Simulation summary

RPBE ΔSCF on r²SCAN+rVV10 geometries predicts that a surface Ni atom (bonded to 5 Si, and to Se of the adsorbate; level with the adsorbate-free surface's top heavy atom) beside reacted H2Se (split into Se (on Ni and Si) and 2 × H (on Si)) on bare, unpassivated NiSi(010) (space group No. 62, Pnma setting, b shortest) (surface coverage 0.89 nm⁻²) (remark: its lab check passed, but had no case like this; the thin slab distorts; the surface is metastable, as it has a lower form; other products may be lower) has a binding energy offset of the nickel 2p3/2 photoemission peak from the substrate's own peak of -0.66 eV.